Simulation summary

r2SCAN meta-GGA gives Fe2Co2PdPtNi2 (R3m) (superlattice with 1/1 periodicity) a density of states N(E) averaged over approximately EF ± 0.4 eV of 1.067 states/eV per atom, a spin polarization around the Fermi energy of -71.47 % and a largest on-site spin moment of 3.064 Bohr magnetons.